According to HISS, Sn_In-H complex near the a-Al2O3/a-In3GaZn2O8 interface (depth in a-In3GaZn2O8 = 2.4 Å, relative to interface 1) (remark: one site in one model; shallow levels aren't counted) has a lowest-formation-energy charge state across the whole amorphous In3GaZn2O8 band gap of 2 e. At the DFT-HSE06 level, V_O near the a-HfO2/a-In3GaZn2O8 interface (a-HfO2 side, 5.5 Å from interface 1, site with 4 Hf nearest neighbors) (remark: one site in one model; shallow levels aren't counted; a nearby site is lower; a lower state of another sort isn't counted; a lower structure may be missing) shows a lowest-formation-energy charge state across the whole amorphous In3GaZn2O8 band gap of 2 e.